Computed values

Within PET-MAD (a learned potential), a Σ17(530) grain boundary in Cu with C at interstitial site 1 is found to have an average segregation energy per defect of -0.571 eV and a GB excess volume of 0.338 angstrom.
oxygen on a monolayer of V on Os on Ru(0001) at -3% strain was studied in PET-MAD (a learned potential), where its ΔE_ads(O, θ = 1/4 ML) equals -6.44 eV, its energy of adsorption of additional oxygen from 1/4 up to 1/2 monolayer coverage equals -5.97 eV, its differential O adsorption energy from 1/2 to 1 ML equals -4.92 eV and its perpendicular O–substrate stretch at θ = 1/4 ML equals 547 cm⁻¹.
Within PET-MAD (a learned potential), Mo Σ5(100) twist GB (O_Mo at the expanded site) is found to have an average segregation energy per defect of -0.186 eV, a grain boundary energy (GBE) of 2.04 J/m2 and a GB excess volume of 0.346 angstrom.
Within PET-MAD (a learned potential), Cu Σ9(114) GB + V_Cu (loose site) + V_Cu (tight site) is found to have an average segregation energy per defect of -0.409 eV and a GB excess volume of 0.554 angstrom.
Within PET-MAD (a learned potential), a (20-21) grain boundary in Ru with S in hole 3 is found to have an average segregation energy per defect of 0.0162 eV, a grain boundary energy (GBE) of 0.834 J/m2 and a GB excess volume of 0.605 angstrom.
Within PET-MAD (a learned potential), interfacial Pb hopping in Si(110)/SiO2 (model C, strain +3.2%, path Si⁰-Si¹⁺-O, entry 47: r(Si-Si) = 2.35 Å, θ(Si-O-Si) = 141°) is found to have an E_f (relative to the atom in c-Si) of 3.55 eV and an energy change ΔE of the diffusion jump of -2.85 eV.
Within BEEF-vdW (Quantum ESPRESSO), O2 on W(110) in the presence of 3/4 ML of O adatoms is found to have an O2 dissociation energy barrier ΔE‡ of 0.00 eV and a dissociative chemisorption energy ΔE_diss of O2 of -7.02 eV.
O hopping along Si²⁺-O-Si³⁺ at a Si(111)/SiO2 interface, model A (across 12: Si-O-Si 135°) was studied in PET-MAD (a learned potential), where its energy change ΔE of the diffusion jump equals -0.000122 eV and its migration barrier height ΔEm equals 1.02 eV.
Within PET-MAD (a learned potential), O2 on a Pd monolayer on Ti(0001) with 3/8 ML of preadsorbed O away from the pair is found to have an O2 dissociation energy barrier ΔE‡ of 0.00 eV and a dissociative chemisorption energy ΔE_diss of O2 of -4.17 eV.
Within PET-MAD (a learned potential, grain ang: 16, relaxed ang: 12), the Mo Σ13(320) GB with substitutional S at both the large-volume site and the small-volume site is found to have an average segregation energy per defect of -1.79 eV and a GB excess volume of 0.912 angstrom.
Within PET-MAD (a learned potential), a Σ5(310) grain boundary in Mo with B in hole 1 and its tight atom taken out is found to have an average segregation energy per defect of -2.97 eV, a grain boundary energy (GBE) of -1.71 J/m2 and a GB excess volume of 0.430 angstrom.
oxygen adsorbed on Y(0001) was studied in BEEF-vdW (VASP), where its ΔE_ads(O, θ = 1/4 ML) equals -6.01 eV, its work function at 1/4 ML relative to the clean surface equals 0.19 eV and its perpendicular O–substrate stretch at θ = 1/4 ML equals 183 cm⁻¹.